## NbO7Y3 (C222_1)
DFT-HSE06 results
double refraction at 193 nm calculated from HSE06 hybrid-functional bands: 0.174
n(193 nm, HSE06): 2.38

## Ba2AgF8 (Immm)
DFT-HSE06 results
double refraction at 193 nm calculated from HSE06 hybrid-functional bands: 0.594

## SrLaO2(O2) (Cm)
DFT-HSE06 results
double refraction at 193 nm calculated from HSE06 hybrid-functional bands: 0.418
n(193 nm, HSE06): 2.33

## Li8O6Ta (P-1)
DFT-HSE06 results
double refraction at 193 nm calculated from HSE06 hybrid-functional bands: 0.187
n(193 nm, HSE06): 2.21